Calculations on MgCu$_{4}$ZnGa$_{2}$ (P4/mmm, no. 123) with r2SCAN meta-GGA yield an unscreened free-carrier plasma energy ħω_p of 7.93 eV, a lowest principal unscreened plasma frequency of 7.48 eV, a lowest volume plasmon energy E$_{p}$ of 13.96 eV, an α$_{s}$ (opaque sample) of 29 %, a T$_{lum}$ (film thickness 10 nm) of 16 % and a width of the energy range where the principal components of Re ε differ in sign of 0.00 eV.
Calculations on Sr$_{2}$CaPt$_{4}$Zn$_{3}$ (P-4m2, no. 115) with r2SCAN meta-GGA yield an unscreened free-carrier plasma energy ħω_p of 3.77 eV, a lowest principal unscreened plasma frequency of 3.69 eV, a lowest volume plasmon energy E$_{p}$ of 10.94 eV, a −Re(ε)/Im(ε) at a wavelength of 633 nm of 0.21, an α$_{s}$ (opaque sample) of 42 % and a T$_{lum}$ (film thickness 10 nm) of 34 %.
With r2SCAN meta-GGA, we obtain for BaYPd$_{2}$P$_{2}$ (P-3m1, no. 164) an unscreened free-carrier plasma energy ħω_p of 3.72 eV, a lowest principal unscreened plasma frequency of 0.54 eV, a lowest volume plasmon energy E$_{p}$ of 12.85 eV, an α$_{s}$ (opaque sample) of 53 %, a T$_{lum}$ (film thickness 10 nm) of 35 % and a width of the energy range where the principal components of Re ε differ in sign of 0.81 eV.
Calculations on ThPd$_{5}$Cu$_{2}$ (I4/mmm, no. 139) with r2SCAN meta-GGA yield an unscreened free-carrier plasma energy ħω_p of 2.60 eV, a lowest principal unscreened plasma frequency of 2.47 eV, a lowest volume plasmon energy E$_{p}$ of 10.00 eV, a −Re(ε)/Im(ε) at a wavelength of 633 nm of 0.01, an α$_{s}$ (opaque sample) of 42 % and a T$_{lum}$ (film thickness 10 nm) of 20 %.
With r2SCAN meta-GGA, we obtain for Rh$_{2}$CuAl$_{4}$ (P4/mmm, no. 123) an unscreened free-carrier plasma energy ħω_p of 7.04 eV, a lowest principal unscreened plasma frequency of 6.67 eV, a lowest volume plasmon energy E$_{p}$ of 18.02 eV, a −Re(ε)/Im(ε) at a wavelength of 633 nm of 2.3, an α$_{s}$ (opaque sample) of 27 % and a T$_{lum}$ (film thickness 10 nm) of 59 %.
Calculations on Rh2SnBi (Pmc21) with r2SCAN meta-GGA yield an unscreened free-carrier plasma energy ħω_p of 3.43 eV, a lowest principal unscreened plasma frequency of 2.50 eV, a lowest volume plasmon energy E$_{p}$ of 15.87 eV, an α$_{s}$ (opaque sample) of 45 %, a T$_{lum}$ (film thickness 10 nm) of 24 % and a width of the energy range where the principal components of Re ε differ in sign of 0.00 eV.
With r2SCAN meta-GGA, we obtain for TiPdZn (P4/nmm) an unscreened free-carrier plasma energy ħω_p of 4.96 eV, a lowest principal unscreened plasma frequency of 3.41 eV, a lowest volume plasmon energy E$_{p}$ of 12.58 eV, a −Re(ε)/Im(ε) at a wavelength of 633 nm of 0.19, an α$_{s}$ (opaque sample) of 38 % and a T$_{lum}$ (film thickness 10 nm) of 18 %.
With r2SCAN meta-GGA, we obtain for MgRh5Zn4 (P4/mmm) an unscreened free-carrier plasma energy ħω_p of 6.75 eV, a lowest principal unscreened plasma frequency of 6.03 eV, a lowest volume plasmon energy E$_{p}$ of 15.91 eV, a −Re(ε)/Im(ε) at a wavelength of 633 nm of 0.17, an α$_{s}$ (opaque sample) of 34 % and a T$_{lum}$ (film thickness 10 nm) of 34 %.
Calculations on Mg$_{6}$AgGa$_{5}$ (Cmmm, no. 65) with r2SCAN meta-GGA yield an unscreened free-carrier plasma energy ħω_p of 7.94 eV, a lowest principal unscreened plasma frequency of 7.71 eV, a lowest volume plasmon energy E$_{p}$ of 12.88 eV, a −Re(ε)/Im(ε) at a wavelength of 633 nm of 1.4, an α$_{s}$ (opaque sample) of 17 % and a T$_{lum}$ (film thickness 10 nm) of 19 %.
Calculations on Ca$_{2}$CoRu$_{3}$B$_{4}$ (P-4m2, no. 115) with r2SCAN meta-GGA yield an unscreened free-carrier plasma energy ħω_p of 2.94 eV, a lowest principal unscreened plasma frequency of 1.45 eV, a lowest volume plasmon energy E$_{p}$ of 14.58 eV, an α$_{s}$ (opaque sample) of 60 %, a T$_{lum}$ (film thickness 10 nm) of 44 % and a width of the energy range where the principal components of Re ε differ in sign of 0.00 eV.
Calculations on FePd$_{6}$Au (P4/mmm, no. 123) with r2SCAN meta-GGA yield an unscreened free-carrier plasma energy ħω_p of 5.53 eV, a lowest principal unscreened plasma frequency of 5.34 eV, a −Re(ε)/Im(ε) at a wavelength of 633 nm of 0.60, an α$_{s}$ (opaque sample) of 29 %, a T$_{lum}$ (film thickness 10 nm) of 20 % and a width of the energy range where the principal components of Re ε differ in sign of 0.00 eV.
Calculations on LaIrSb (P-62m, no. 189) with r2SCAN meta-GGA yield an unscreened free-carrier plasma energy ħω_p of 2.02 eV, a lowest principal unscreened plasma frequency of 1.69 eV, a lowest volume plasmon energy E$_{p}$ of 14.09 eV, an α$_{s}$ (opaque sample) of 52 %, a T$_{lum}$ (film thickness 10 nm) of 24 % and a width of the energy range where the principal components of Re ε differ in sign of 0.00 eV.